Computed values

PBEsol + a Boltzmann size-effect model gives half-Heusler MgNiBi (F-43m) (averaged over orientations, single crystal with fully diffuse surfaces) (remark: not checked against measurements; its bulk resistivity comes from a calculation that missed its lab check) a resistivity at 295 K for a film thickness of 5 nm of 20.3 micro-ohm cm, a resistivity at 295 K for a film thickness of 10 nm of 15.1 micro-ohm cm, a resistivity at 295 K for a film thickness of 20 nm of 12.3 micro-ohm cm and a resistivity at 295 K for a film thickness of 50 nm of 10.7 micro-ohm cm.
r2SCAN + a Boltzmann size-effect model predicts that Al2CuMg (Cmcm) (monocrystalline with (110) top facet, current flow in the plane of that facet and normal to [1-10], zero surface specularity) (remark: not checked against measurements; its bulk resistivity comes from a calculation that missed its lab check) has a resistivity at 295 K for a film thickness of 5 nm of 12.0 micro-ohm cm, a resistivity at 295 K for a film thickness of 10 nm of 8.98 micro-ohm cm and a resistivity at 295 K for a film thickness of 20 nm of 7.24 micro-ohm cm.